Computed values

| formula | symmetry | case | method | remark | result | expt. |
|---|---|---|---|---|---|---|
| V2CAsP | P2/m | - | r²SCAN+D3(BJ) | doubtful: the cell and its end members may not have kept one structure | ΔE_mix vs. R-3m V2CAs2 and R-3m V2CP2 22.68 meV atom⁻¹ | - |
| pyrochlore Sc2Si2O7 | Fd-3m | under biaxial strain of -2% in the (111) plane | MACE-MPA-0 (machine-learned potential) | - | energy difference ΔE with respect to the unstrained lattice 9.917 meV atom⁻¹; average in-plane stress (σxx + σyy)/2 (tensile > 0) -8.684 GPa | - |
| BiO2 | C2/c | [001] axis strained uniaxially by +3% | TM | - | calculated lowest direct bandgap 1.482 eV | unstrained BiO2 (monoclinic, C2/c): optical gap = 2.0 eV (powder, UV-Vis diffuse reflectance) |
| MnCo2Sn3 | Cmmm | +2% biaxial strain in the (100) plane | r²SCAN | - | DOS near EF (about ±0.2 eV) 0.569 states/eV per atom; DOS spin polarization near EF -9.50 %; largest local spin magnetic moment μ_spin 3.597 Bohr magnetons | - |
| ordered Mg0.75Zn0.25Cl2 | C2 | - | r²SCAN | doubtful: it relaxed to a cell whose proportions differ from the given one's by over 8% | CBM effective mass 0.49 m₀ | - |
| ZnZrF6 | R-3 | - | r²SCAN | - | formation enthalpy -3.49 eV atom⁻¹ | - |
| LaInSe2 | Pmn21 | - | GGA-PBEsol | - | softest optical mode frequency at q = 0 (negative if unstable) 42.44 1/cm | - |
| ordered Cd0.6Zn0.4Se0.4Te0.6 | Imm2 | under biaxial strain of -1% in the (010) plane | HLE16 | - | calculated lowest direct bandgap 1.534 eV | - |
| RuRh2Pt | I-4m2 | - | HSE | - | elastic Debye temperature θD 476.7 K | - |
| ordered CdS0.75Se0.25 | I4/mmm | +2% uniaxial deformation along [100], cell otherwise fixed | GGA-PBEsol | - | softest optical mode frequency at q = 0 (negative if unstable) 38.86 1/cm | - |
| ordered NaIn2I1.5Cl1.5 | C2 | - | PET-OMat-S (machine-learned potential) | - | cell volume per atom 34.4 Å³/atom | - |
| TaVCu6Zn4 | I4/mmm | - | r²SCAN | - | volumetric mass density 9.435 g cm⁻³; avg. NN distance rNN 2.583 Å; length of lattice vector a 3.770 Å; unit-cell parameter c 21.67 Å; average bond length from Ta to its 12 closest atoms 2.683 Å; average bond length from V to its 12 closest atoms 2.683 Å | - |
| Zr5Co | P4/mmm | - | HSE | - | formation enthalpy 0.05 eV atom⁻¹ | - |
| VRuIrGa | F-43m | - | rSCAN | - | total magnetic moment per atom 0.25 Bohr magnetons per atom | - |
| Cs4TlF5 | I4 | - | PET-MAD-S 1.6 (machine-learned potential) | without LO-TO splitting | top zone-centre optical mode 238 1/cm | - |
| Na2MnSnI6 | R3 | - | vdW-DF-C09 | - | total magnetic moment per atom 0.50 Bohr magnetons per atom | - |
| Ti2IrNiCu2Al2 | P-4m2 | - | PET-OMat-S (machine-learned potential) | - | Hill shear modulus 49.30 GPa; Young's modulus E in the Hill approximation 134.0 GPa; elastic modulus C11 255.2 GPa; elastic modulus C12 71.82 GPa; elastic modulus C13 145.9 GPa; elastic modulus C33 187.0 GPa | - |
| YNiP2 | I-4m2 | - | HSE | - | softest optical mode frequency at q = 0 (negative if unstable) 176.6 1/cm | - |
| BaSr5Zr6O18 | P-6m2 | - | HSE | - | formation enthalpy -3.31 eV atom⁻¹ | - |
| GeBiSe3 | R-3 | - | optB88-vdW | doubtful: it includes the strain energy of another functional's geometry | formation enthalpy -0.32 eV atom⁻¹ | - |
| Hf2WRu | P4/mmm | - | r²SCAN | - | 300 K lattice-scattering resistivity in the basal plane 10.84 μΩ-cm; phonon-limited resistivity along the c axis at 300 K 13.46 μΩ-cm; λ 0.500; electronic MFP λe (T = 300 K) 7.821 nm | - |
| CoZnSn2O6 | R3 | - | HISS | - | cell volume per atom 11.2 Å³/atom | - |
| Be5Zn | F-43m | - | MACE-MPA-0 (machine-learned potential) | - | formation enthalpy 0.07 eV atom⁻¹ | - |
| Ga4CN2O | I-42m | - | BEEF-vdW | - | cell volume per atom 12.3 Å³/atom | - |
| NbP2 | C2/m | - | HSEsol | - | calculated E_gap 0.00 eV | - |
| La2ScSi2 | Immm | - | GGA-PBEsol | - | formation enthalpy -0.68 eV atom⁻¹ | - |
| Zr2TiCu | P4/mmm | - | DFT-LDA | - | formation enthalpy -0.08 eV atom⁻¹ | - |
| VWPt2 | Cmmm | - | DFT-LDA | - | cell volume per atom 14.2 Å³/atom | - |
| Ca2Y2AgAuTe6 | Amm2 | - | DFT-LDA | - | direction-averaged hole mass mh (harmonic mean) 0.299 m₀ | - |
| PbHg2ZnTe4 | P3m1 | - | v2-sregTM | - | direction-averaged hole mass mh (harmonic mean) 0.216 m₀ | - |
| La2NiO2 | I4/mmm | - | GGA-PBEsol | doubtful: the cell's symmetry or starting geometry may have kept it from a lower structure | DOS near EF (about ±0.2 eV) 0.641 states/eV per atom; DOS spin polarization near EF -25.74 %; largest local spin magnetic moment μ_spin 0.406 Bohr magnetons | - |
| ScAl2CNO | R-3m | [11-20] axis strained uniaxially by +1.5% | r²SCAN | - | length of lattice vector a 3.232 Å; unit-cell parameter c 44.22 Å; volumetric mass density 3.481 g cm⁻³; avg. NN distance rNN 1.965 Å; distance from oxygen to the closest atom in its first coordination shell 1.852 Å; d_max from O to its first coordination shell 1.852 Å | - |